First-principles data

According to DFT (LDA), PdTeI₂ (space group P2₁/m, no. 11) has an E_f of -0.59 eV atom⁻¹. According to DFT-HSE06, Rb₅AgO₂S (space group P4/mmm, no. 123) has a calculated VBM–CBM gap of 2.54 eV.